Simulation summary

CuHgBeAlTe4 in No. 82 was studied in DFT-HSE06, where its computed minimum direct band gap equals 1.82 eV and its bandgap calculated with spin–orbit coupling (SOC) equals 1.58 eV.
Within DFT-r2SCAN, Ba3GaO in Pm-3m is found to have a computed energy band gap of 0.00 eV.